r2SCAN+rVV10 gives monoclinic Mg₄SiTe₆ (Cc) a calculated band gap Eg of 1.0 eV.

hybrid DFT (HSE06) predicts that triclinic CsB₉H₁₄ (P1̄) has a calculated band gap Eg of 4.7 eV.

r2SCAN+rVV10 gives FrAuBr3 (I4/mmm) a calculated band gap Eg of 0.5 eV.

hybrid DFT (HSE06) gives SrPb2Sb2 (R-3m) a calculated band gap Eg of 0.1 eV.

hybrid DFT (HSE06) gives orthorhombic LaAgOS (Pcca) a calculated band gap Eg of 3.4 eV.

hybrid DFT (HSE06) gives RbNaPu2Cl8 (P2/m) a calculated band gap Eg of 3.6 eV.

hybrid DFT (HSE06) predicts that TlHBr (Immm) has a calculated band gap Eg of 3.2 eV.

hybrid DFT (HSE06) predicts that trigonal Ta₂VO₆ (P3̄1m) has a calculated band gap Eg of 2.5 eV.

hybrid DFT (HSE06) predicts that triclinic C₁₆H₂₄Mn₃N₂₂O₁₀ (P1̄) has a calculated band gap Eg of 2.5 eV.

hybrid DFT (HSE06) predicts that monoclinic As₂TeSeI₂ (Pm) has a calculated band gap Eg of 1.5 eV.

hybrid DFT (HSE06) gives lautarite Ca(IO₃)₂ a calculated band gap Eg of 5.1 eV.

DFT (r2SCAN) predicts that cubic ZrRuPdIn (F4̄3m) has a calculated band gap Eg of 0.0 eV.

hybrid DFT (HSE06) predicts that monoclinic AgIBr₄ (C2/c) has a calculated band gap Eg of 2.4 eV.

hybrid DFT (HSE06) predicts that monoclinic SrCo₃O₆ (C2/m) has a calculated band gap Eg of 2.7 eV.

DFT (r2SCAN) predicts that monoclinic K₃CrPu₂S₆ (C2/m) has a calculated band gap Eg of 0.5 eV.

hybrid DFT (HSE06) gives triclinic PbC₁₂N₄H₁₀Br₂ (P1̄) a calculated band gap Eg of 2.5 eV.

hybrid DFT (HSE06) gives monoclinic Tl₄BiF₇ (C2/m) a calculated band gap Eg of 3.8 eV.

hybrid DFT (HSE06) predicts that monoclinic Sr₂VN₃ (C2/c) has a calculated band gap Eg of 2.5 eV.

r2SCAN+U predicts that trigonal SrMnAsO₆ (P312) has a calculated band gap Eg of 0.0 eV.

hybrid DFT (HSE06) predicts that orthorhombic Ba₂(CO₃)F₂ (Pbcn) has a calculated band gap Eg of 6.8 eV.

hybrid DFT (HSE06) gives orthorhombic CsKPbO₃ (Cmcm) a calculated band gap Eg of 2.7 eV.

hybrid DFT (HSE06) gives tetragonal Cu₁₀Zn₂Sb₄S₁₃ (I4̄2m) a calculated band gap Eg of 1.5 eV.

DFT (r2SCAN) gives monoclinic BaHfGe₂O₇ (C2) a calculated band gap Eg of 4.4 eV.

hybrid DFT (HSE06) gives monoclinic K₃TlPa₂Se₆ (C2/m) a calculated band gap Eg of 1.9 eV.

hybrid DFT (HSE06) predicts that Mg3N2 (R-3c) has a calculated band gap Eg of 2.3 eV. In the lab, Mg3N2 (anti-bixbyite, Ia-3) shows a band gap of 2.8 eV.

hybrid DFT (HSE06) predicts that Cs4RuO4 (C2/m) has a calculated band gap Eg of 2.0 eV.

DFT (r2SCAN) gives tetragonal TaNb₂B₂ (P4/mbm) a calculated band gap Eg of 0.0 eV.

r2SCAN+rVV10 gives monoclinic C₂H₈N₅O₃P (P2₁/c) a calculated band gap Eg of 4.4 eV.

DFT (r2SCAN) gives rhombohedral Cm₆OsO₁₂ (R3̄) a calculated band gap Eg of 0.0 eV.

GW (G₀W₀@r2SCAN) predicts that pyrochlore Y₂Ti₂O₇ has a calculated band gap Eg of 4.8 eV.

hybrid DFT (HSE06) gives orthorhombic UMoO₄ (Cmmm) a calculated band gap Eg of 1.3 eV.

hybrid DFT (HSE06) gives KSr3Br7 (C2/m) a calculated band gap Eg of 5.1 eV.